Simulation summary

Compound, Space group, Method, κ_lat at room temperature from Slack's equation [W/m-K]
Cr8Mn3MgO16, "P-4m2, no. 115", Slack's formula on r²SCAN+U's elastic constants, 3.5
Mo2TeSe3, "P3m1, no. 156", Slack's formula on r²SCAN+rVV10's elastic constants, 6.22
Ca4K2Si8O21, "P-1, no. 2", Slack's formula on r²SCAN's elastic constants, 3.4
ZnMg2SeS2, "Cmc21, no. 36", Slack's formula on r²SCAN+rVV10's elastic constants, 1.67
Hf(CN2)2, Pbcn, Slack's formula on r²SCAN's elastic constants, 0.523
Al2GeTe, "I-42d, no. 122", Slack's formula on r²SCAN's elastic constants, 6.9
BeLiAs, "P4/nmm, no. 129", Slack's formula on rev-vdW-DF2's elastic constants, 8.61
MoSi2-type Al2Os, -, Slack's formula on r²SCAN's elastic constants, 104.0